Simulation summary

At the G0W0@r2SCAN level, thallium titanium oxide (Tl2TiO5) (Pnma, #62) (against: water) shows a calculated electronic energy gap Eg in the G0W0 approximation of 1.66 eV.
At the G0W0@r2SCAN level, TaNb2N5 (Cmcm) (against: water) shows a calculated electronic energy gap Eg in the G0W0 approximation of 1.58 eV.